DFT results

Calculations on neutral Vac<sub>Ti</sub> in Y<sub>2</sub>TiNbSi<sub>2</sub> (space group P-4m2) (24-atom cell) with PBEsol yield a mean density of states in a window of roughly ±0.4 eV centred on E<sub>F</sub> of 0.991 states/eV per atom, a net spin magnetic moment per cell of 0.000 Bohr magnetons and a largest on-site spin moment of 0.000 Bohr magnetons. Experiment gives Mg0.5Zn0.5O (alloy) a band gap of 4.5 eV (film, metastable solid solution). With GW (G0W0@r2SCAN), we obtain for neutral Zn<sub>Mg</sub> in MgZnO<sub>2</sub> (space group P-4m2) (32-atom cell) a theoretical largest eigenvalue gap in the neighborhood of the Fermi level of 3.637 eV and a theoretical energy separation between the highest filled and lowest empty states of 3.637 eV. Calculations on Cu2ZnSiS2Te2 (space group Fmm2) with HSE06 yield a theoretical band-gap energy of 1.0 eV. With r²SCAN, we obtain for H<sub>O</sub> (1-fold site) in tetragonal PbTiO<sub>3</sub> (1 in 18) (remark: doubtful) a net spin magnetic moment per cell of 0.333 Bohr magnetons and a largest on-site spin moment of 0.188 Bohr magnetons.